DFT results

Within SCAN, a neutral vacant Bi site in a sheet of Bi1 Sb1 Se1 Te2 (cell size N_atoms = 35) (remark: doubtful) is found to have a work function of 5.25 eV.

Within r²SCAN, the (010) surface of PtPdSi (C2/m) (3.9 Å film) is found to have a work function of 5.15 eV.

Within GGA-PBE, Nb1 O4 Ti1(100) surface (Cmmm) (thickness t = 13.4 Å) is found to have a work function of 4.76 eV.

Within r²SCAN, Ag2 Ga1 Sn1(11-20) surface (P-6m2) (thickness t = 8.1 Å) is found to have a work function of 4.23 eV.